Simulation summary

atomic O adsorbed on bare monoclinic ZrO2(001), coverage 0.93 per nm²; HSE06-D3//r²SCAN+rVV10 (remark: not checked against measurements; the surface is metastable, as it has a lower form); ΔE_ads (negative means binding): -2.85 eV; adsorption energy with respect to 1/2 O2(g): -0.13 eV
HfBr4 adsorbed on Si(100)-(2×1), with one Cl on each dimer atom, coverage 0.85 per nm², intact; r²SCAN+rVV10 (remark: not checked against measurements; at best metastable, as a reacted form is lower in r2SCAN+rVV10); ΔE_ads (negative means binding): -0.37 eV
W(CO)6 adsorbed on the clean NiAl(110) surface, coverage 1.08 per nm², intact; r²SCAN+rVV10 (remark: this method missed its lab check; at best metastable, as a reacted form is lower in r2SCAN+rVV10); ΔE_ads (negative means binding): -0.96 eV
Al(C2H5)3 on Al/Ir-terminated IrAl(110); r²SCAN+rVV10//rev-vdW-DF2 (remark: the same calculation in rev-vdW-DF2 missed its lab check; a bond is so stretched that an adsorbate may be little more than its pieces; some starts fell apart, so it may be short-lived); binding energy to the surface (negative if bound): -2.34 eV; reaction energy of formation from solid aluminum, gaseous CH4 and gaseous H2: 2.54 eV
pyrrolidine adsorbed on hydroxylated α-Al2O3(0001), with 15.3 bridging OH per nm², coverage 0.73 per nm², intact; r²SCAN+rVV10 (remark: not checked against measurements); ΔE_ads (negative means binding): -0.69 eV
BCl3 adsorbed on the clean Cu2O(111) surface, coverage 0.81 per nm², intact; HSE06-D3//r²SCAN+rVV10 (remark: not checked against measurements; the surface is metastable, as it has a lower form); ΔE_ads (negative means binding): -3.09 eV
NH3 adsorbed on the Cu(111) surface; RPBE//rev-vdW-DF2 (remark: the same calculation in rev-vdW-DF2 missed its lab check); binding energy to the surface (negative if bound): -0.22 eV
SiH4* on rutile SnO2(110) fluorinated with 4.7 on-top and 4.7 bridging F per nm², coverage 0.78 per nm², intact; r²SCAN+rVV10 (remark: not checked against measurements; depends on the slab's thickness; at best metastable, as a reacted form is lower in r2SCAN+rVV10); ΔE_ads (negative means binding): -0.22 eV
HCl adsorbate on a bare β-Ga2O3(010) slab, coverage 0.73 per nm², intact; rev-vdW-DF2//r²SCAN+rVV10 (remark: not checked against measurements; the surface is metastable, as it has a lower form; at best metastable, as a reacted form is lower in r2SCAN+rVV10); ΔE_ads (negative means binding): -0.29 eV
CH3CHCH2 on N/Ti-terminated TiN(100); optB88-vdW//rev-vdW-DF2 (remark: the same calculation in rev-vdW-DF2 missed its lab check); binding energy to the surface (negative if bound): -0.62 eV; formation energy referenced to gas-phase CH4 and H2: 2.18 eV
NH2 on the 2×1 reconstructed Ge(100) surface terminated by one H per dimer atom, coverage 0.78 per nm², intact; HSE06-D3//r²SCAN+rVV10 (remark: not checked against measurements; at best metastable, as a reacted form is lower in r2SCAN+rVV10; a bond of the surface opens); ΔE_ads (negative means binding): -1.34 eV
C2H4 adsorbed on Rh(111) precovered with 4.0 CH per nm², 1.01 nm² cell; RPBE//rev-vdW-DF2 (remark: the same calculation in rev-vdW-DF2 missed its lab check on clean surfaces); binding energy to the surface (negative if bound): -0.25 eV; adsorption energy difference from the bare surface (positive if weaker): 0.26 eV
OsO4 adsorbed on α-cristobalite SiO2(101) with 4.9 single silanols per nm², coverage 0.61 per nm², intact; HSE06-D3//r²SCAN+rVV10 (remark: the same calculation in r2SCAN+rVV10 missed its lab check); ΔE_ads (negative means binding): -0.48 eV
EtSH adsorbed on bare Ru(0001), coverage 0.99 per nm², intact; r²SCAN+rVV10 (remark: this method missed its lab check; at best metastable, as a reacted form is lower in r2SCAN+rVV10); ΔE_ads (negative means binding): -1.94 eV
CO2 on a ScSi(010) surface terminated by both Sc and Si atoms (indexed with c < a < b); RPBE//rev-vdW-DF2 (remark: the same calculation in rev-vdW-DF2 missed its lab check; the program warned about an electronic state); binding energy to the surface (negative if bound): -1.39 eV; formation energy referenced to gas-phase H2O, CH4 and H2: 0.63 eV
CH2CCH2 adsorbed on the Pt(111) surface; optB88-vdW//rev-vdW-DF2 (remark: the same calculation in rev-vdW-DF2 missed its lab check); binding energy to the surface (negative if bound): -2.28 eV; formation energy referenced to gas-phase CH4 and H2: 2.36 eV